crystal  space group  case  theory  remark  result
ferroelectric orthorhombic hafnia  -  O-vacancy-assisted migration of O-site S, path: the lowest for long-range travel along one line, charge 0  HSE06  not checked against measurements  migration barrier 2.90 eV
Al<sub>3</sub>Ni<sub>2</sub>  P-3m1, No. 164  Ga diffusion via vacancies, on Ni's site, paired with a vacancy of Ni  r²SCAN  not checked against measurements; the whole cell distorts, so it may depend on the cell's size; an upper bound; activation energies built on it missed their lab check  migration barrier (within the (001) plane) 2.94 eV; upper bound on the migration barrier (in all three dimensions) 3.07 eV; top of the highest hop in which the guest moves (above the lowest guest-vacancy pair) 1.65 eV
diffusion of the pair of substitutional Cl and a vacancy on Co sites along the coincidence interface of Si-terminated CoSi2(111) with β-Si3N4(0001)  -  matched at 4:1 surface cells, rotated by 0°, Si3N4 strained by -1.2% and -1.2%  r²SCAN  this method missed its lab check; an idealized interface; depends on the coverage, as the cell is narrow  migration barrier (along [-101]) 2.89 eV; migration barrier (along [1-21]) 2.89 eV
vanadium nitride  P-6m2, No. 187  Zr diffusion via vacancies, on V's site, paired with a vacancy of V  PBEsol on r2SCAN geometries  not checked against measurements; a structure wasn't relaxed in its final electronic state; activation energies built on it missed their lab check  migration barrier (within the (001) plane) 3.03 eV; upper bound on the migration barrier (in all three dimensions) 3.19 eV; top of the highest hop in which the guest moves (above the lowest guest-vacancy pair) 2.04 eV
tantalum  Im-3m, No. 229  Fe interstitial migration  r²SCAN  not checked against measurements; activation energies built on it missed their lab check  migration barrier (in all three dimensions) 0.15 eV
diffusion of the pair of substitutional Pt and a vacancy on Ni sites along the Σ5 (310)[001] symmetric tilt grain boundary in CsCl-type NiAl  -  -  r²SCAN  not checked against measurements; a path might leave an antisite behind; a lower path may exist  migration barrier (along [1-30]) 3.10 eV; migration barrier in the easiest direction minus the bulk's -1.24 eV; migration barrier in the easiest direction minus the bulk's, plus the segregation energy -1.83 eV
niobium nitride  P-6m2, No. 187  Au diffusion via vacancies, on N's site, paired with a vacancy of N  optB86b-vdW on r2SCAN geometries  not checked against measurements; activation energies built on it missed their lab check  migration barrier (within the (001) plane) 3.34 eV; upper bound on the migration barrier (in all three dimensions) 4.20 eV; top of the highest hop in which the guest moves (above the lowest guest-vacancy pair) 1.50 eV
trimolybdenum silicide  Pm-3n, No. 223  W interstitial migration  RPBE on r2SCAN geometries  not checked against measurements  migration barrier (in all three dimensions) 1.55 eV; solution energy at the highest saddle (against bulk W) 8.68 eV; energy of the true interstitial above the lowest form, where it takes a host atom's site 0.87 eV; migration barrier as a true interstitial, never resting on a host atom's site 1.02 eV
tantalum nitride  P-6m2, No. 187  Sn interstitial migration  r²SCAN  not checked against measurements; a lower path may be missing  migration barrier (within the (001) plane) 4.48 eV; upper bound on the migration barrier (in all three dimensions) 4.99 eV; solution energy at the highest saddle (against bulk Sn) 19.54 eV; migration barrier as a true interstitial, never resting on a host atom's site 2.82 eV
gallium nitride  -  Mo interstitial migration, path: the lowest for long-range travel within one plane, charge +2  PBEsol  not checked against measurements  migration barrier 1.28 eV
trinickel silicide  Pm-3m, No. 221  Ir diffusion via vacancies, on Ni's site, paired with a vacancy of Ni  PBEsol on r2SCAN geometries  not checked against measurements; activation energies built on it missed their lab check  migration barrier (in all three dimensions) 1.37 eV; top of the highest hop in which the guest moves (above the lowest guest-vacancy pair) 1.37 eV
ruthenium monosilicide  Pm-3m, No. 221  Co diffusion via vacancies, on Ru's site, paired with a vacancy of Ru  optB86b-vdW on r2SCAN geometries  not checked against measurements; an upper bound; activation energies built on it missed their lab check  migration barrier (in all three dimensions) 3.60 eV; top of the highest hop in which the guest moves (above the lowest guest-vacancy pair) 2.76 eV
rhodium silicide  Pnma, No. 62  Ag interstitial migration, axes b < a < c  RPBE on r2SCAN geometries  not checked against measurements  migration barrier (along [010]) 0.90 eV; migration barrier (within the (100) plane) 1.44 eV; migration barrier (in all three dimensions) 1.55 eV; solution energy at the highest saddle (against bulk Ag) 4.70 eV; energy of the true interstitial above the lowest form, where it takes a host atom's site 0.90 eV; migration barrier as a true interstitial, never resting on a host atom's site 1.78 eV
N<sub>2</sub>TaTi  I4<sub>1</sub>/amd, No. 141  N-vacancy-assisted migration of N-site Ag, an ordered alloy  HSE06 on r2SCAN geometries  not checked against measurements; a hybrid on so coarse a k-mesh is unreliable in a metal; activation energies built on it missed their lab check  migration barrier (along [010]) 2.49 eV
tungsten disilicide  I4/mmm, No. 139  interstitial Si (Si<sub>i</sub>)  r²SCAN  this method missed its lab check on diffusion in compounds  migration barrier (in the basal plane) 0.41 eV; migration barrier (along c) 2.53 eV
HfN  Fm-3m  Bi migration by the vacancy mechanism, on Hf's site, paired with a vacancy of Hf  optB86b-vdW on r2SCAN geometries  not checked against measurements; activation energies built on it missed their lab check  migration barrier (in all three dimensions) 4.64 eV; top of the highest hop in which the guest moves (above the lowest guest-vacancy pair) 1.95 eV